| Compound | System | Theory | Remark | Thermochemical threshold Eth(0 K) [eV] |
|---|---|---|---|---|
| the gas-phase dissociative ionization e⁻ + InMe(NMe2) → In(NMe2)⁺ + CH3 + 2 e⁻ | - | B2GP-PLYP-D3(BJ)//ωB97X-D3(BJ) | not checked against measurements | 7.55 |
| gas-phase dissociative electron attachment e⁻ + Zr(NEtMe)4 → Zr(NEtMe)3 + NEtMe⁻ | - | ωB97M-V//ωB97X-D3(BJ) | not checked against measurements | 3.28 |
| dissociative electron ionisation of an isolated SiF2ClBr molecule giving neutral SiFClBr, F⁺ and 2 outgoing electrons | - | CCSD(T)//ωB97X-D3(BJ) | not checked against measurements | 24.08 |
| the gas-phase dissociative electron attachment e⁻ + Ir(allyl)2 → Ir(allyl) + allyl⁻ | - | r2SCAN-D4//ωB97X-D3(BJ) | not checked against measurements | 3.29 |
| gas-phase dissociative ionization e⁻ + BMe2(OCH2CF3) → BMe2⁺ + OCH2CF3 + 2 e⁻ | - | B2GP-PLYP-D3(BJ)//ωB97X-D3(BJ) | not checked against measurements | 11.88 |
| gas-phase ion-pair formation e⁻ + GeH3(iBu) → GeH3⁻ + iBu⁺ (rearranged) + e⁻ | - | r2SCAN-D4//ωB97X-D3(BJ) | not checked against measurements | 7.82 |
| the gas-phase dissociative ionization e⁻ + SiCl3(OtBu) → SiCl3⁺ + OtBu + 2 e⁻ | - | ωB97M-V//ωB97X-D3(BJ) | not checked against measurements | 12.89 |
| gas-phase dissociative electron attachment e⁻ + (SiMe2OMe)2O → CH3OSi(CH3)2OSi(CH3)2OCH2 + H⁻ | parent molecule: 1,3-dimethoxytetramethyldisiloxane | PBE0-D3(BJ)//ωB97X-D3(BJ) | not checked against measurements | 3.32 |
| gas-phase dissociative attachment (e + Ni(CO)(PH3) → CO + Ni(PH3)⁻) | - | ωB97M-V//ωB97X-D3(BJ) | not checked against measurements; unsure, as CCSD(T) disagrees; the double hybrid and the other functionals disagree | 1.56 |
| the gas-phase dissociative ionization e⁻ + SO2Br → SO2⁺ + Br + 2 e⁻ | - | r2SCAN-D4//ωB97X-D3(BJ) | not checked against measurements | 12.48 |
| C2 + F⁻ channel of DEA to gaseous C2F | parent molecule: fluoroethynyl radical | r2SCAN-D4//ωB97X-D3(BJ) | not checked against measurements | 1.68 |
| gas-phase dissociative ionization e⁻ + AlMe(NH2)2 → Al(NH2)2⁺ + CH3 + 2 e⁻ | - | r2SCAN-D4//ωB97X-D3(BJ) | not checked against measurements | 10.11 |